First-principles data

clean W(110) surface after addition of 10.6 O/nm², recoil ejection of W from the surface, outward normal kick, W site with 10 W-W and 3 W-O bonds to the surface, 1.16 Å down from the uppermost atom, 0.85 nm² surface cell at 0 K; r2SCAN molecular dynamics (remark: not checked against measurements; the free atom's calculated spin isn't the real one's); estimated outward kinetic energy of the ejected W atom after a recoil of 17.97 eV 1.49 eV